Calculated properties

| compound | system | functional | unit cell dimension a [Å] | thickness between the outermost atoms [Å] | mean distance between the dopant and its 6 nearest neighbours [Å] | ΔA_atom/A_atom [%] |
|---|---|---|---|---|---|---|
| PtPdTe3S | Cu substituting for Pt in a sheet, 1 in 4 | r2SCAN+rVV10 | 3.903 | 7.936 | 2.682 | -0.822 |